First-principles data

## InGdO$_{3}$ in No. 185, C$_{i}$
r²SCAN results
Δμ$_{tot}$ of the cell upon incorporation of a single C atom: 0.00 μB

## C15 Ir$_{2}$Ca, (111) surface
r²SCAN results
r2SCAN molecular adsorption energy of N$_{2}$: -1.46 eV

## ZnCd$_{11}$Mg$_{4}$Te$_{16}$ in No. 121
HSEsol results
calculated band-gap energy: 1.93 eV

## Al$_{2}$Mn$_{3}$Th in No. 191, (10$\bar{1}$0) surface
r²SCAN results
r2SCAN molecular adsorption energy of N$_{2}$: -2.68 eV